reaction MoO2(acac)2* → MoO2(CH3C(O)CC(CH3)O)(acac)* + H* on Mo(110) precovered with 1.1 acac per nm², 1.75 nm² cell, acac: acetylacetonate | r2SCAN+rVV10//rev-vdW-DF2 (remark: the same calculation in rev-vdW-DF2 missed its lab check on clean surfaces' barriers; the program warned about an electronic state; the barrier may be far too high, as the path may not begin at the reactant's lowest pose; the search may have missed a lower arrangement of the layer) | forward activation barrier from the adsorbed reactant 0.98 eV
dissociation of adsorbed CH₃OH to adsorbed CH₂OH and H on Ir(111) with 1.9 preadsorbed acetylacetonate ligands per nm², 1.61 nm² cell, acac: acetylacetonate | rev-vdW-DF2 (remark: this method missed its lab check on clean surfaces' barriers) | forward activation barrier from the adsorbed reactant 0.67 eV | transition-state energy relative to the separately adsorbed products 0.81 eV